Sn9C (R3m) by DFT (r2SCAN) → enthalpy of formation 0.4 eV atom⁻¹
L12 AuNi3, cell parameters taken from AuCu3 by PBEsol+DMFT → long-time d-shell moment in the paramagnet (maximum over sites) 0.463 Bohr magnetons, highest instantaneous on-site magnetic moment of the d electrons 1.036 Bohr magnetons, QP mass enhancement 3.113
titanium dioxide-II (#60), (001) biaxial strain, ε = -1% by MACE-MPA-0 (machine-learned potential) → E_strain 2.041 meV/atom, mean biaxial stress (tension positive) -3.147 GPa
HgSSe4Zn4 (#160) by Stillinger-Weber (force field) → frequency of the lowest Γ-point optical mode (negative values denote imaginary frequencies) 36.41 cm⁻¹